Calculated properties

compound	functional	remark	result
52ZnO·30SiO2·18WO3 glass	r2SCAN+rVV10	a learned potential made the glass	harmonic specific heat at 100 K 0.209 J/g·K; harmonic specific heat at 150 K 0.298 J/g·K; harmonic specific heat at 200 K 0.365 J/g·K; harmonic specific heat at 250 K 0.417 J/g·K; harmonic specific heat at 300 K 0.459 J/g·K; harmonic specific heat at 400 K 0.517 J/g·K
75.1HfO2·15.6Al2O3·9.2SiO2 glass	r2SCAN+rVV10	a learned potential made the glass	harmonic specific heat at 100 K 0.128 J/g·K; harmonic specific heat at 150 K 0.196 J/g·K; harmonic specific heat at 200 K 0.253 J/g·K; harmonic specific heat at 250 K 0.297 J/g·K; harmonic specific heat at 300 K 0.330 J/g·K; harmonic specific heat at 400 K 0.374 J/g·K
38.5ZnO·37.3SnO2·18In2O3·6.2Ga2O3 glass	r2SCAN+rVV10	a learned potential made the glass	harmonic specific heat at 100 K 0.179 J/g·K; harmonic specific heat at 150 K 0.262 J/g·K; harmonic specific heat at 200 K 0.325 J/g·K; harmonic specific heat at 250 K 0.371 J/g·K; harmonic specific heat at 300 K 0.404 J/g·K; harmonic specific heat at 400 K 0.446 J/g·K
Si0.66B0.34O0.563N0.845 glass	r2SCAN+rVV10	a learned potential made the glass	harmonic specific heat at 100 K 0.201 J/g·K; harmonic specific heat at 150 K 0.356 J/g·K; harmonic specific heat at 200 K 0.499 J/g·K; harmonic specific heat at 250 K 0.628 J/g·K; harmonic specific heat at 300 K 0.739 J/g·K; harmonic specific heat at 400 K 0.914 J/g·K
Co62Fe19Si5B14 glass	DFT (r2SCAN)	a learned potential made the glass	harmonic specific heat at 500 K 0.474 J/g·K; harmonic specific heat at 600 K 0.481 J/g·K
83SiO2·17P2O5 glass	r2SCAN+rVV10	a learned potential made the glass	harmonic specific heat at 100 K 0.265 J/g·K; harmonic specific heat at 150 K 0.412 J/g·K; harmonic specific heat at 200 K 0.537 J/g·K; harmonic specific heat at 250 K 0.642 J/g·K; harmonic specific heat at 300 K 0.731 J/g·K; harmonic specific heat at 400 K 0.868 J/g·K
amorphous In71Zn29 oxide	r2SCAN+rVV10	a learned potential made the glass	harmonic specific heat at 100 K 0.179 J/g·K; harmonic specific heat at 150 K 0.257 J/g·K; harmonic specific heat at 200 K 0.316 J/g·K; harmonic specific heat at 250 K 0.357 J/g·K; harmonic specific heat at 300 K 0.386 J/g·K; harmonic specific heat at 400 K 0.421 J/g·K
61.1ZnO·19.8In2O3·19.2MgO glass	r2SCAN+rVV10	a learned potential made the glass	harmonic specific heat at 500 K 0.527 J/g·K; harmonic specific heat at 600 K 0.541 J/g·K
31.2Al2O3·34.7SiO2·26.4GeO2·7.6La2O3 glass	r2SCAN+rVV10	a learned potential made the glass	harmonic specific heat at 100 K 0.215 J/g·K; harmonic specific heat at 150 K 0.337 J/g·K; harmonic specific heat at 200 K 0.439 J/g·K; harmonic specific heat at 250 K 0.522 J/g·K; harmonic specific heat at 300 K 0.589 J/g·K; harmonic specific heat at 400 K 0.684 J/g·K
Hf0.59Zr0.41O1.021N0.653 glass	r2SCAN+rVV10	a learned potential made the glass	harmonic specific heat at 500 K 0.353 J/g·K; harmonic specific heat at 600 K 0.365 J/g·K
50SiO2·50TeO2 glass	r2SCAN+rVV10	a learned potential made the glass	harmonic specific heat at 100 K 0.203 J/g·K; harmonic specific heat at 150 K 0.294 J/g·K; harmonic specific heat at 200 K 0.366 J/g·K; harmonic specific heat at 250 K 0.422 J/g·K; harmonic specific heat at 300 K 0.468 J/g·K; harmonic specific heat at 400 K 0.532 J/g·K
amorphous Ge47Te53	r2SCAN+rVV10	a learned potential made the glass	harmonic specific heat at 100 K 0.193 J/g·K; harmonic specific heat at 150 K 0.218 J/g·K; harmonic specific heat at 200 K 0.229 J/g·K; harmonic specific heat at 250 K 0.235 J/g·K; harmonic specific heat at 300 K 0.238 J/g·K; harmonic specific heat at 400 K 0.241 J/g·K